With HSE06, we obtain for Cu_Pd point defect in a free-standing Cairo-pentagonal PdSe2 monolayer (remark: such sites, shapes and spins missed their lab check) a total magnetic moment (spin only) in charge state +1 of 0.0 Bohr magnetons, a d(Cu–Se) to the nearest neighbour at q = +1 of 2.38 Å, a Cu Bader charge, charge state +1 of 0.49 e, a total magnetic moment (spin only) in charge state 0 of 1 Bohr magnetons, a d(Cu–Se) to the nearest neighbour at q = 0 of 2.43 Å and a Cu Bader charge, charge state 0 of 0.54 e. With HSE06, we obtain for an adatom of Si on free-standing monolayer 2H-MoS2 (remark: such sites, shapes and spins missed their lab check) a total magnetic moment (spin only) in charge state +2 of 0.0 Bohr magnetons, a d(Si–S) to the nearest neighbour at q = +2 of 2.33 Å, a h_Si above the outer atomic plane (q = +2) of 1.38 Å, a Si Bader charge, charge state +2 of 1.34 e, a total magnetic moment (spin only) in charge state +1 of 1 Bohr magnetons and a d(Si–S) to the nearest neighbour at q = +1 of 2.31 Å. With HSE06, we obtain for a near-interfacial V_O center in the Al2O3 (amorphous)/β-Ga2O3(-201) stack (3-coordinated site (all Al) in amorphous Al2O3, 5.4 Å away from interface 2) (remark: one site in one model) a net spin polarization N↑ − N↓ in charge state +1 of 1 Bohr magnetons, a shortest Al···Al separation across the vacancy, charge state +1 of 3.29 Å and a largest atomic Hirshfeld spin population, on Al, charge state +1 of 0.56 Bohr magnetons. With HSE06, we obtain for a trivalent silicon defect bonded to three Si atoms near the interface of Al-doped HfO2/SiO2 on Si(001) (distance from interface 4 0.7 Å, within Si, underside (001) face adjoining SiO2) (remark: one site in one model) a net spin polarization N↑ − N↓ in charge state -1 of 0.00 Bohr magnetons, a minimum bond length at the Si atom (Si–Si bond), charge state -1 of 2.345 Å and an intrinsic atomic orbital charge, Si atom, q = -1 of -0.32 e. With HSE06, we obtain for Na on W's site in free-standing monolayer 2H-WS2 (remark: such sites, shapes and spins missed their lab check) a total magnetic moment (spin only) in charge state +1 of 0.0 Bohr magnetons, a d(Na–S) to the nearest neighbour at q = +1 of 2.60 Å, a Na Bader charge, charge state +1 of 0.81 e, a total magnetic moment (spin only) in charge state 0 of 1 Bohr magnetons, a d(Na–S) to the nearest neighbour at q = 0 of 2.58 Å and a Na Bader charge, charge state 0 of 0.81 e. With HSE06, we obtain for O-deficient site (V_O) with added H close to the a-HfO2/a-InGaZn4O7 interface (1.8 Å deep in a-HfO2, measured from interface 1) (remark: one site in one model) a net spin polarization N↑ − N↓ in charge state +2 of 1 Bohr magnetons, a d(H–Hf), shortest bond of the H atom, q = +2 of 2.254 Å, an intrinsic atomic orbital charge, H atom, q = +2 of -0.01 e and a largest atomic Hirshfeld spin population, on H, charge state +2 of 0.43 Bohr magnetons. With HSE06, we obtain for an H interstitial near the interface of fully strained Al0.25Ga0.75N on GaN(0001) (Ga-polar (0001) GaN/Al0.25Ga0.75N interface #1, site 2.7 Å into GaN, 1-fold coordinated to N at q = +1, 3-fold to Ga at q = -1) (remark: one site in one model) a net spin polarization N↑ − N↓ in charge state 0 of 1 Bohr magnetons, an intrinsic atomic orbital charge, H atom, q = 0 of 0.05 e and a largest atomic Hirshfeld spin population, on H, charge state 0 of 0.36 Bohr magnetons. Calculations on a Si dangling bond (backed by one Ge, one O and one Si) with added CH3 near the interface of HfO2/SiO2 on Si0.75Ge0.25(001) strained to Si (interface 1 (upper (001) face of Si0.75Ge0.25 under SiO2), 0.6 Å into Si0.75Ge0.25) with HSE06 (remark: one site in one model) yield a net spin polarization N↑ − N↓ in charge state 0 of 0.00 Bohr magnetons. Calculations on an N vacancy close to the interface between SiO2 and the underlying Si3N4 (3-coordinated site (all Si) in amorphous Si3N4, 2.4 Å away from interface 2) with HSE06 (remark: one site in one model) yield a net spin polarization N↑ − N↓ in charge state +1 of 0.00 Bohr magnetons and a shortest Si···Si separation across the vacancy, charge state +1 of 2.44 Å. With HSE06, we obtain for an O vacancy with added 2 F near the interface of amorphous HfO2 on amorphous In3GaZn2O8 (0.0 Å into the amorphous HfO2 from interface 2) (remark: one site in one model) a net spin polarization N↑ − N↓ in charge state 0 of 0.00 Bohr magnetons. With HSE06, we obtain for Zn on In's site with added H near the interface of amorphous Al2O3 on bixbyite In2O3(001) (3.9 Å into the bixbyite In2O3 from interface 1) (remark: one site in one model) a net spin polarization N↑ − N↓ in charge state 0 of 0.00 Bohr magnetons. With HSE06, we obtain for O-deficient site (V_O) with added S close to the a-Al2O3/a-InGaZnO4 interface (2.4 Å deep in a-InGaZnO4, measured from interface 1) (remark: one site in one model) a net spin polarization N↑ − N↓ in charge state +3 of 1 Bohr magnetons, a d(S–O), shortest bond of the S atom, q = +3 of 1.561 Å, an intrinsic atomic orbital charge, S atom, q = +3 of 0.57 e and a largest atomic Hirshfeld spin population, on S, charge state +3 of 0.54 Bohr magnetons. Calculations on Re substitutional at the Hf site of freestanding single-layer 1T-HfSe2 with HSE06 (remark: such sites, shapes and spins missed their lab check) yield a total magnetic moment (spin only) in charge state 0 of 3 Bohr magnetons, a d(Re–Se) to the nearest neighbour at q = 0 of 2.58 Å, a Re Bader charge, charge state 0 of 1.09 e, a total magnetic moment (spin only) in charge state -1 of 2 Bohr magnetons, a d(Re–Se) to the nearest neighbour at q = -1 of 2.58 Å and a Re Bader charge, charge state -1 of 0.89 e. Calculations on N_Se in free-standing monolayer InSe with HSE06 (remark: such sites, shapes and spins missed their lab check) yield a total magnetic moment (spin only) in charge state -1 of 0.0 Bohr magnetons, a d(N–In) to the nearest neighbour at q = -1 of 2.10 Å and a N Bader charge, charge state -1 of -1.45 e. Calculations on an As dangling bond (backed by one Al, one Ga and one In) with O in place of the As near the interface of Al2O3 on As-terminated In0.5Ga0.5As(001) (at a depth of 1.1 Å in In0.5Ga0.5As, measured from interface 1 between its upper As-terminated (001) face and Al2O3) with HSE06 (remark: one site in one model) yield a net spin polarization N↑ − N↓ in charge state 0 of 0.00 Bohr magnetons, a d(O–Al), shortest bond of the O atom, q = 0 of 1.718 Å and an intrinsic atomic orbital charge, O atom, q = 0 of -0.87 e. Calculations on H interstitial near the amorphous SiO2/amorphous InGaZnO4 interface (depth of 4.1 Å in amorphous SiO2 from interface 2, 1 O neighbor(s) in charge state +1, 1 Si neighbor(s) in charge state -1) with HSE06 (remark: one site in one model) yield a net spin polarization N↑ − N↓ in charge state 0 of 1 Bohr magnetons, an intrinsic atomic orbital charge, H atom, q = 0 of 0.01 e and a largest atomic Hirshfeld spin population, on H, charge state 0 of 0.85 Bohr magnetons. Calculations on an interface-adjacent O vacancy in the SiO2/4H-SiC(11-20) heterostructure (2-coordinated site (all Si) in amorphous SiO2, 2.0 Å away from interface 1) with HSE06 (remark: one site in one model) yield a net spin polarization N↑ − N↓ in charge state +2 of 0.00 Bohr magnetons and a shortest Si···Si separation across the vacancy, charge state +2 of 3.55 Å. Calculations on an N vacancy near the SiO2/GaN interface, polar faces of GaN (3.9 Å into GaN from interface 1, Ga-polarity (0001) face of GaN touching SiO2, 4 bonds to Ga) with HSE06 (remark: one site in one model) yield a net spin polarization N↑ − N↓ in charge state -1 of 0.00 Bohr magnetons and a shortest Ga···Ga separation across the vacancy, charge state -1 of 2.66 Å. Calculations on indium adatom on a free-standing trigonal-prismatic (2H) MoSe2 monolayer with HSE06 (remark: may be a broken-symmetry spin state; such sites, shapes and spins missed their lab check) yield a total magnetic moment (spin only) in charge state -1 of 0.0 Bohr magnetons. With HSE06, we obtain for Pb substitutional at the Sn site of freestanding single-layer 1T-SnS2 (remark: such sites, shapes and spins missed their lab check) a total magnetic moment (spin only) in charge state +2 of 0.0 Bohr magnetons, a d(Pb–S) to the nearest neighbour at q = +2 of 2.53 Å, a Pb Bader charge, charge state +2 of 1.32 e, a total magnetic moment (spin only) in charge state +1 of 1 Bohr magnetons, a d(Pb–S) to the nearest neighbour at q = +1 of 2.69 Å and a Pb Bader charge, charge state +1 of 1.16 e. With HSE06, we obtain for As substitutional at the Se site of freestanding single-layer 1T-ZrSe2 (remark: a carrier spreads over the cell; such sites, shapes and spins missed their lab check) a total magnetic moment (spin only) in charge state 0 of 1 Bohr magnetons, a d(As–Zr) to the nearest neighbour at q = 0 of 2.63 Å and an As Bader charge, charge state 0 of -1.10 e. Calculations on silicon dangling bond with two N neighbors and one O neighbor, near the interface between Si(001) and Si4O5N2 (4.1 Å deep in a-Si4O5N2, measured from interface 1) with HSE06 (remark: one site in one model) yield a net spin polarization N↑ − N↓ in charge state 0 of 1 Bohr magnetons, a d(Si–O), shortest bond of the Si atom, q = 0 of 1.632 Å, an intrinsic atomic orbital charge, Si atom, q = 0 of 1.22 e and a largest atomic Hirshfeld spin population, on Si, charge state 0 of 0.67 Bohr magnetons. Calculations on the complex of one NO molecule with a free-standing hexagonal BN monolayer whose pore (one missing six-atom ring) is lined by 6 H atoms, one per rim atom (at the maximum of the minimum-energy path through the sheet) with HSE06-D3(BJ) on r2SCAN+rVV10 geometries (remark: the molecule can also react with the sheet) yield a total spin magnetic moment of 1 Bohr magnetons and a calculated HOMO–LUMO gap at the Γ point in a periodic sheet of 72 atoms of 2.60 eV. Calculations on a single sulfur atom on a suspended graphene membrane with one six-membered ring removed and the 6 pore-rim atoms replaced by nitrogen (at the landing position) with RPBE-D3(0) on r2SCAN+rVV10 geometries (remark: the spin state depends on the k-mesh) yield a total spin magnetic moment of 1.57 Bohr magnetons.